## Ti2Se3 (R-3m, #166)
rVV10 results
formation energy from the elements: -1.0 eV atom⁻¹